Calculated properties

MACE-MPA-0+D3(BJ) (machine-learned potential) predicts that Cs4BiSbO5 (space group Cm) has an E_form of -1.60 eV/atom.

hybrid DFT (HSE06) predicts that MnAuCoGe (space group F-43m) has an E_form of -0.17 eV/atom.

DFT-PBEsol gives ZrRhPdCo (space group Pmmm) an E_form of -0.53 eV/atom.

TM gives BeCuGaSe3 (space group Cm) (Cm chemical order, 57% hetero-pairs) (remark: doubtful: it includes the strain energy of another functional's geometry) an E_form of -0.47 eV/atom.

DFT-PBEsol predicts that CaCoC (space group P4/nmm) has an E_form of -0.15 eV/atom.

DFT (r2SCAN) predicts that Lu2WMo (space group P4mm) has an E_form of 0.16 eV/atom.

MACE-MPA-0 (machine-learned potential) gives Cu2InO4 (space group I4_1/a) an E_form of -1.05 eV/atom.

hybrid DFT (HSE06) gives LaBiO3 (space group C2/m) an E_form of -2.32 eV/atom.

DFT (r2SCAN) gives CoTe5 (space group Cmmm) an E_form of 0.08 eV/atom.

PET-OMAD-S (machine-learned potential) gives BaCa3Mg4Bi4H4 (space group I4mm) an E_form of -0.59 eV/atom.

DFT-PBEsol predicts that AlHf2NbO8 (space group I-4m2) has an E_form of -3.05 eV/atom.

MACE-MPA-0 (machine-learned potential) predicts that Pt2NiAgAl6 (space group P3m1) has an E_form of -0.63 eV/atom.